Q: What does PET-OMat-S (machine-learned potential) give for AlPdSr2 [R3m, No. 160]?
A: The elastic constant C44 is 8.04 GPa, the Poisson's ratio (Hill average) is 0.381, the longitudinal speed of sound in a polycrystal is 3.670 km/s, the transverse speed of sound in a polycrystal is 1.612 km/s and the elastic Debye temperature is 165.9 K.

Task: estimate the HSEsol result for Bi6Se2S4Te3 [Cm, No. 8] (remark: doubtful: it includes the strain energy of another functional's geometry).
Answer: energy of mixing from Bi2Se2Te and Bi2S2Te in the R3m structure 3.914 meV/atom

Task: estimate the DFT-HSE06 result for V_Cu^0 (site 1 of 2) in Cu3Y2Si [Fmmm, No. 69] (supercell size: 36 atoms).
Answer: density of states within about 0.4 eV of the Fermi level 0.475 states/eV per atom

Q: What does DFT-r2SCAN give for BiInRb2Br4Cl2 [P1, No. 1]?
A: The volume is 38.3 Å³/atom.

Task: estimate the DFT-r2SCAN result for a (10-11)-oriented film of YSi2 (about 8 Å thick, with germanium in place of the outermost silicon) (remark: doubtful).
Answer: density of states within about 0.2 eV of the Fermi level 0.328 states/eV per atom

Task: estimate the DFT-PBEsol result for Ti_V in VAgSrO4 [P21/m, No. 11] (site fraction 1/4).
Answer: lattice constant a 5.703 Å, lattice constant b 6.179 Å, lattice constant c 6.540 Å, mean distance from the doped site to its 4 nearest neighbours 1.825 Å and change in volume per atom 0.075 %

Q: What does PET-OMat-S+D3(BJ) (machine-learned potential) give for CuInTeS [P1]?
A: The bulk modulus is 58 GPa.

Q: What does DFT-r2SCAN give for Ga_Zn (4-fold site) in ZnCrSF5 [P1, No. 1] (site fraction 1/4)?
A: The lattice constant a is 6.169 Å, the lattice constant b is 6.838 Å, the lattice constant c is 7.071 Å, the mean distance from the doped site to its 4 nearest neighbours is 1.902 Å and the change in volume per atom is -0.398 %.

Q: What does DFT-PBEsol give for V_Ag^0 in Al2AuAgO4 [P-6m2, No. 187] (vs. pure elements, 32 atoms/cell)?
A: The defect formation energy is 0.49 eV.

Task: estimate the optB88-vdW result for AlZr2N(11-20) [R-3m, No. 166] (9.6 Å slab).
Answer: density of states within about 0.2 eV of the Fermi level 0.478 states/eV per atom

Task: estimate the DFT-HSE06 result for Bi substituting for Si in Ir3Si [I4/mcm] (1 in 8).
Answer: density of states within about 0.4 eV of the Fermi level 0.373 states/eV per atom

Q: What does DFT-PBEsol give for a (001)-oriented film of TiNa2O3 (about 8 Å thick, with potassium in place of the outermost sodium)?
A: The electron affinity is 0.87 eV.

Task: estimate the DFT-PBEsol result for Ag2Pt2ScY [Pm, No. 6].
Answer: density of states within about 0.4 eV of the Fermi level 0.501 states/eV per atom and energy of mixing from YPtAg and ScPtAg in the Cmcm structure 19.82 meV/atom

Q: What does DFT-r2SCAN give for CuPt2Mo(110) [P4/mmm, No. 123] (5.8 Å slab)?
A: The mean distance to the nearest neighbour is 2.666 Å, the distance between the film's outermost nuclei is 3.934 Å and the shortest distance between two atoms is 2.631 Å.

In experiments on Mg2Si (Fm-3m), the band gap is 0.78 eV (antifluorite).
Q: What does DFT-PBEsol give for Mg2Si [Fm-3m] (remark: doubtful: the gap is so narrow that the bands may be crossed or inverted)?
A: The calculated band gap is 0.11 eV.

Task: estimate the r2SCAN+SOC result for the (010) surface of La3In2Ga2 [C2/m] (10.4 Å film).
Answer: surface energy 0.97 J/m2

Task: estimate the DFT-PBEsol result for a neutral S vacancy in Sc2InS4 [I41/amd] (28-atom cell, from the pure elements).
Answer: defect formation energy 2.60 eV

Task: estimate the HISS result for IrRu3(0001) [P63/mmc, No. 194] (8.6 Å slab) (remark: doubtful: it includes the strain energy of another functional's geometry).
Answer: surface energy 3.03 J/m2

Q: What does PET-MAD-S 1.6 (machine-learned potential) give for Mo5W4Zr [P4/mmm, No. 123]?
A: The shear modulus (Hill average) is 88.77 GPa, the Young's modulus (Hill average) is 231.1 GPa, the elastic constant C11 is 348.9 GPa, the elastic constant C12 is 132.9 GPa, the elastic constant C13 is 116.2 GPa and the elastic constant C33 is 324.3 GPa.

Q: What does DFT-PBEsol give for Cr4MgS8 [R-3m, No. 166]?
A: The density of states within about 0.4 eV of the Fermi level is 0.540 states/eV per atom, the spin polarisation near the Fermi level is 88.58 % and the largest spin moment on one atom is 2.554 μB.

Q: What does DFT-r2SCAN give for As_S (next to 5 Pb and 1 Sn) in Sn2Pb3S3Te2 [Cm, No. 8] (site fraction 1/9) (remark: doubtful)?
A: The substitution energy is 1.34 eV.

Task: estimate the DFT-HSE06 result for the (100) surface of Ca6Mg5Al [Immm] (8.2 Å film) (remark: doubtful: it includes the strain energy of another functional's geometry).
Answer: surface energy 0.63 J/m2

Q: What does optB88-vdW give for AlAg3Au4 [P4/mmm, No. 123]?
A: The density of states within about 0.2 eV of the Fermi level is 0.273 states/eV per atom.

Task: estimate the DFT-PBEsol result for NiCoGeSi(110) [Pmm2, No. 25] (8.9 Å slab).
Answer: surface energy 1.29 J/m2

Task: estimate the DFT-PBEsol result for NiPt6Co5(001) [Immm, No. 71] (11.3 Å slab).
Answer: work function 5.28 eV

Task: estimate the r2SCAN+rVV10 result for PdNi3GeSi3 [R3].
Answer: density of states within about 0.4 eV of the Fermi level 0.366 states/eV per atom

Q: What does DFT-r2SCAN give for In_Zn (site 2 of 2) in GaZn3Hf2 [Fmmm, No. 69] (site fraction 1/18)?
A: The lattice constant a is 6.328 Å, the lattice constant b is 8.565 Å, the lattice constant c is 14.83 Å, the mean distance from the doped site to its 3 nearest neighbours is 2.562 Å and the change in volume per atom is 1.326 %.

Task: estimate the DD-RSH-CAM result for O_Cl in RbGeF2Cl [P21/m, No. 11] (site fraction 1/6) (remark: doubtful).
Answer: calculated widest gap near the Fermi level 4.149 eV

Task: estimate the DFT-r2SCAN result for Pb substituting for Si (site 3 of 3) in Mg9Si5 [P63/m] (1 in 10).
Answer: density of states within about 0.4 eV of the Fermi level 0.092 states/eV per atom

Q: What does DFT-PBEsol give for CuHf2Ge(110) [P21/m, No. 11] (9.0 Å slab)?
A: The mean distance to the nearest neighbour is 2.548 Å, the distance between the film's outermost nuclei is 8.433 Å and the shortest distance between two atoms is 2.397 Å.

Task: estimate the r2SCAN+rVV10 result for O_i^0 in CoTiSr4O8 [Cmmm, No. 65] (supercell size: 28 atoms).
Answer: calculated widest gap near the Fermi level 0.510 eV and calculated gap between filled and empty levels 0.510 eV

Task: estimate the PET-OMAD-S+D3(BJ) (machine-learned potential) result for CdCaI4 [C2/m, No. 12].
Answer: lowest optical phonon at the zone centre (negative if imaginary) 36.18 cm⁻¹